Simulation summary

The reaction SiH3* → SiH2* + H* (further dissociation; following SiH3(NiPr2) → SiH3* + NiPr2*; the grafted Si is bonded to one O of the surface) on bare anatase TiO2(101) (1.16 nm² cell) was studied in r2SCAN+rVV10, where its d(H–Ti) at the TS (bond formed) equals 1.76 angstrom, its d(Si–O) at the TS (bond formed) equals 1.70 angstrom, its TS bond length of the Si–H bond that is cleaved equals 2.19 angstrom and its lower bound on the magnitude of the imaginary frequency at the transition state equals 105 cm⁻¹.